First-principles data

ordered Ba1.5Sr0.5MgSi2O7 in Cm, No. 8 by r2SCAN shifted to the HSE06 gap -> direct-transition absorption onset at α = 1 × 10⁴ cm⁻¹ 6.79 eV, calculated offset of the absorption onset above the band gap 0.51 eV, direct-transition absorption onset at α = 10 × 10⁴ cm⁻¹ 7.49 eV, direct contribution to the absorption coefficient at 589 nm 0.00 per μm, maximum theoretical PV efficiency for a 0.5-micrometer-thick absorber (direct absorption only) 0.0 %
Fr2AmO2F4 in C2/m by r2SCAN shifted to the HSE06 gap -> direct-transition absorption onset at α = 1 × 10⁴ cm⁻¹ 5.03 eV, calculated offset of the absorption onset above the band gap 1.31 eV, direct-transition absorption onset at α = 10 × 10⁴ cm⁻¹ 5.35 eV, direct contribution to the absorption coefficient at 589 nm 0.00 per μm, maximum theoretical PV efficiency for a 0.5-micrometer-thick absorber (direct absorption only) 0.0 %
Na5CoO4 in Pbca, No. 61 by r2SCAN+U shifted to the HSE06 gap -> direct-transition absorption onset at α = 1 × 10⁴ cm⁻¹ 3.20 eV, calculated offset of the absorption onset above the band gap 0.11 eV, direct-transition absorption onset at α = 10 × 10⁴ cm⁻¹ 3.72 eV, direct contribution to the absorption coefficient at 589 nm 0.00 per μm, maximum theoretical PV efficiency for a 0.5-micrometer-thick absorber (direct absorption only) 1.7 %
Rb2CuClF3 in Aea2 by r2SCAN shifted to the HSE06 gap -> direct-transition absorption onset at α = 1 × 10⁴ cm⁻¹ 5.08 eV, calculated offset of the absorption onset above the band gap 0.48 eV, direct-transition absorption onset at α = 10 × 10⁴ cm⁻¹ 5.08 eV, direct contribution to the absorption coefficient at 589 nm 0.00 per μm, maximum theoretical PV efficiency for a 0.5-micrometer-thick absorber (direct absorption only) 0.0 %